Relaxed structures from a DFT study of the etch step (*Si)SiCl3 → *SiCl + SiCl2(g) (SiCl2 leaving; once the site has reacted with 2 HCl) on Si(110), with one H on each top Si atom

They can include metastable forms, forms that only their symmetry keeps from distorting, and reference structures, such as a clean host or a free molecule. Many lattices were held, and may come from another functional. Learned potentials proposed many of the starting structures, and made any amorphous part.

A slab (3 Cl, 25 H and 60 Si atoms), relaxed in r2SCAN+rVV10 with the first 24 atoms held:
88
Lattice="11.531 0 0 0 10.8715 0 0 0 25" pbc="T T F"
H 0 0.874 6
H 3.844 0.874 6
H 7.687 0.874 6
H 1.922 3.203 6
H 5.766 3.203 6
H 9.609 3.203 6
H 0 6.309 6
H 3.844 6.309 6
H 7.687 6.309 6
H 1.922 8.639 6
H 5.766 8.639 6
H 9.609 8.639 6
Si 0 0 7.214
Si 3.844 0 7.214
Si 7.687 0 7.214
Si 1.922 4.077 7.214
Si 5.766 4.077 7.214
Si 9.609 4.077 7.214
Si 0 5.436 7.214
Si 3.844 5.436 7.214
Si 7.687 5.436 7.214
Si 1.922 9.513 7.214
Si 5.766 9.513 7.214
Si 9.609 9.513 7.214
Si 0 1.406 9.085
Si 3.861 1.372 9.121
Si 7.67 1.372 9.121
Si 1.939 2.725 9.115
Si 9.592 2.725 9.115
Si 0 6.782 9.112
Si 1.921 8.132 9.112
Si 5.766 8.136 9.114
Si 9.61 8.132 9.112
Si 5.766 2.754 9.188
Si 3.855 6.771 9.159
Si 7.676 6.771 9.16
Si -0.001 0.075 10.985
Si 1.941 4.079 11.028
Si 9.59 4.079 11.029
Si 0 5.415 11.017
Si 5.766 9.48 11.027
Si 1.882 9.56 10.965
Si 9.648 9.56 10.965
Si 3.84 10.832 10.992
Si 7.69 10.833 10.993
Si 3.844 5.435 11.124
Si 7.687 5.434 11.125
Si 5.766 4.046 11.217
Si 0 1.454 12.891
Si 1.979 2.718 12.93
Si 9.552 2.718 12.932
Si 0 6.837 12.868
Si 5.766 8.112 12.938
Si 1.859 8.251 12.876
Si 9.672 8.25 12.876
Si 3.79 1.211 12.96
Si 7.74 1.212 12.962
Si 5.765 2.428 13.039
Si 3.751 6.888 12.983
Si 7.781 6.887 12.985
Cl 5.765 5.14 14.653
Si 0 5.4 14.687
Si 0.001 0.153 14.798
Si 1.877 4.083 14.809
Si 9.654 4.084 14.811
Si 1.806 9.563 14.822
Si 9.727 9.563 14.821
Si 5.766 9.405 14.856
Si 3.82 10.701 14.861
Si 7.712 10.7 14.861
Si 3.101 6.044 15.095
Si 8.43 6.044 15.097
Si 5.764 3.194 15.311
H 1.973 6.941 15.425
H 9.558 6.941 15.43
H 0.001 1.001 16.026
H 1.594 3.274 16.025
H 9.939 3.275 16.026
H 0.001 6.13 15.986
H 5.765 8.499 16.046
H 3.821 0.631 16.105
H 7.713 0.628 16.106
H 1.647 8.796 16.086
H 9.887 8.796 16.085
H 4.001 6.203 16.262
H 7.529 6.201 16.264
Cl 4.232 3.036 16.66
Cl 7.299 3.033 16.656

A slab (3 Cl, 25 H and 60 Si atoms), relaxed in r2SCAN+rVV10 with the first 24 atoms held:
88
Lattice="11.531 0 0 0 10.8715 0 0 0 25" pbc="T T F"
H 0 0.874 6
H 3.844 0.874 6
H 7.687 0.874 6
H 1.922 3.203 6
H 5.766 3.203 6
H 9.609 3.203 6
H 0 6.309 6
H 3.844 6.309 6
H 7.687 6.309 6
H 1.922 8.639 6
H 5.766 8.639 6
H 9.609 8.639 6
Si 0 0 7.214
Si 3.844 0 7.214
Si 7.687 0 7.214
Si 1.922 4.077 7.214
Si 5.766 4.077 7.214
Si 9.609 4.077 7.214
Si 0 5.436 7.214
Si 3.844 5.436 7.214
Si 7.687 5.436 7.214
Si 1.922 9.513 7.214
Si 5.766 9.513 7.214
Si 9.609 9.513 7.214
Si 0 1.375 9.116
Si 3.843 1.363 9.118
Si 7.688 1.363 9.118
Si 1.926 2.727 9.127
Si 5.766 2.725 9.142
Si 9.605 2.727 9.127
Si 0 6.786 9.121
Si 3.846 6.79 9.141
Si 7.684 6.79 9.141
Si 1.914 8.142 9.12
Si 5.765 8.145 9.122
Si 9.617 8.142 9.119
Si 0 0.033 11.034
Si 1.927 4.097 11.037
Si 9.603 4.098 11.037
Si 1.89 9.507 11.026
Si 5.765 9.494 11.038
Si 9.641 9.506 11.025
Si 3.826 10.824 10.99
Si 7.705 10.823 10.99
Si 5.765 4.095 11.076
Si 0 5.447 11.051
Si 3.842 5.455 11.088
Si 7.688 5.456 11.089
Si 5.766 2.53 12.837
Si 3.799 1.288 12.894
Si 7.733 1.288 12.893
Si 0 1.432 12.932
Si 1.955 2.745 12.945
Si 9.576 2.746 12.945
Si 0 6.79 12.983
Si 3.835 6.835 13.006
Si 7.696 6.835 13.007
Si 1.903 8.182 12.962
Si 5.765 8.181 12.99
Si 9.628 8.182 12.962
Si 0 0.09 14.833
Cl 5.77 3.37 14.767
Si 3.827 0.005 14.853
Si 7.705 0.005 14.853
Si 1.953 4.071 14.881
Si 9.578 4.071 14.882
Si 0 5.359 14.857
Si 1.881 9.582 14.855
Si 5.765 9.56 14.894
Si 9.65 9.581 14.855
Si 3.5 5.813 15.1
Si 8.031 5.814 15.101
H 4.729 5.569 15.881
H 6.803 5.572 15.884
H 2.74 6.841 15.863
H 8.794 6.842 15.862
H 3.789 0.944 16.015
H 7.742 0.945 16.014
H 0 0.95 16.054
H 1.926 3.18 16.077
H 9.603 3.179 16.076
H -0.001 6.219 16.079
H 5.765 8.679 16.102
H 1.807 8.775 16.105
H 9.724 8.774 16.105
Si 5.776 2.031 17.87
Cl 4.163 3.31 18.216
Cl 7.381 3.317 18.222

A slab (1 Cl, 25 H and 59 Si atoms), relaxed in r2SCAN+rVV10 with the first 24 atoms held:
85
Lattice="11.531 0 0 0 10.8715 0 0 0 25" pbc="T T F"
H 0 0.874 6
H 3.844 0.874 6
H 7.687 0.874 6
H 1.922 3.203 6
H 5.766 3.203 6
H 9.609 3.203 6
H 0 6.309 6
H 3.844 6.309 6
H 7.687 6.309 6
H 1.922 8.639 6
H 5.766 8.639 6
H 9.609 8.639 6
Si 0 0 7.214
Si 3.844 0 7.214
Si 7.687 0 7.214
Si 1.922 4.077 7.214
Si 5.766 4.077 7.214
Si 9.609 4.077 7.214
Si 0 5.436 7.214
Si 3.844 5.436 7.214
Si 7.687 5.436 7.214
Si 1.922 9.513 7.214
Si 5.766 9.513 7.214
Si 9.609 9.513 7.214
Si 0 1.375 9.116
Si 3.842 1.363 9.119
Si 7.689 1.362 9.119
Si 1.925 2.727 9.127
Si 5.766 2.722 9.137
Si 9.606 2.726 9.128
Si 0 6.785 9.123
Si 3.845 6.79 9.14
Si 7.686 6.791 9.14
Si 1.913 8.142 9.12
Si 5.765 8.143 9.119
Si 9.617 8.142 9.12
Si 0 0.033 11.035
Si 1.927 4.096 11.04
Si 9.604 4.096 11.04
Si 1.89 9.506 11.026
Si 5.766 9.496 11.032
Si 9.641 9.506 11.026
Si 3.826 10.825 10.994
Si 7.705 10.825 10.994
Si 5.765 4.092 11.065
Si 0 5.447 11.054
Si 3.842 5.451 11.084
Si 7.689 5.452 11.084
Si 5.765 2.542 12.833
Si 3.805 1.288 12.9
Si 7.726 1.289 12.899
Si 0 1.432 12.933
Si 1.958 2.742 12.949
Si 9.574 2.742 12.949
Si 0 6.79 12.987
Si 3.836 6.832 12.999
Si 7.696 6.833 12.999
Si 1.905 8.182 12.964
Si 5.766 8.174 12.976
Si 9.627 8.183 12.964
Cl 5.765 3.413 14.734
Si 0 0.088 14.831
Si 3.838 0.003 14.861
Si 7.693 0.004 14.861
Si 1.958 4.073 14.882
Si 9.574 4.074 14.882
Si 0.001 5.356 14.862
Si 5.765 9.544 14.879
Si 1.886 9.585 14.857
Si 9.644 9.587 14.857
Si 3.498 5.82 15.095
Si 8.034 5.821 15.095
H 2.728 6.85 15.846
H 8.804 6.849 15.848
H 4.713 5.58 15.901
H 6.818 5.579 15.898
H 3.833 0.924 16.036
H 7.697 0.926 16.035
H 0 0.95 16.052
H 1.951 3.194 16.089
H 9.58 3.194 16.088
H 0.001 6.217 16.084
H 5.766 8.66 16.086
H 1.806 8.779 16.107
H 9.722 8.779 16.107
